Within LAK on r2SCAN geometries, an O atom (neighbours Ga at 1.94 Å (which has 3 O), Zn at 1.95 Å (4 O), In at 2.04 Å (5 O); 2.61 Å from the defect) at an O vacancy holding one H (charge -1; as H on metal; the missing O was bonded to 2 Ga and 1 Zn; nearest metals Ga at 1.4 Å, Ga at 1.4 Å, Zn at 1.9 Å, Ga at 3.8 Å and In at 3.8 Å) in low-density amorphous InGaZnO4 (5.24 g/cm³) (remark: such values missed their lab check; a learned potential made the glass; metals trap two of the electrons, and in HSE06 such forms are almost never as stable as charge +1) is found to have a ¹⁷O C_Q of 4.88 MHz and an EFG asymmetry parameter η of 0.56.